Computed values

r²SCAN predicts that the AlCuPt₂(1 0 1) surface in P4/mmm has an E_surf of 2.0 J/m^2.
r²SCAN gives Ni₂LiSi₄ in R-3m a shear modulus of 28 GPa and a Young's modulus of 74 GPa.